| Compound | Symmetry | System | Theory | Remark | Result |
|---|---|---|---|---|---|
| Sn4Ge2S3Te3 | P2/m | - | DFT (LDA) | doubtful: it includes the strain energy of another functional's geometry | E_form -0.2 eV per atom |
| Al6N2P3As | P3m1 | (0001)-plane biaxial strain: +2%, cell clamped out of plane | DFT-r2SCAN | - | E_strain 9.631 meV atom⁻¹; mean in-plane stress σ_∥ (positive = tensile) 4.372 GPa |
| BeZn5S5Se | P3m1 | - | DFT-PBEsol | - | electron effective mass 0.18 m0 |
| ordered Mg0.5Zn0.5O | Cm | biaxially strained by +1.6% in the (001) plane | DFT-PBEsol | - | volume per atom 12 Å³/atom |